First-principles data

r²SCAN gives AgAu10Ga2 (Fmmm) a plasma frequency of 5.39 eV, a rms Fermi velocity of 9.07 ×10⁵ m/s, a resistivity times mean free path of 16.4 ×10⁻¹⁶ Ω m², a lowest plasma frequency of 4.75 eV, a highest plasma frequency of 6.07 eV and a resistivity times mean free path along best axis of 13.0 ×10⁻¹⁶ Ω m². HSE gives NaCuI3O9 (P-1, #2) a computed least direct gap of 3.88 eV and a computed band gap with spin-orbit coupling of 3.65 eV.